Calculated properties

1. SnGe (space group P63mc): DFT-PBE (remark: doubtful: it includes the strain energy of another functional's geometry) E − E(P2) -115.3 meV atom⁻¹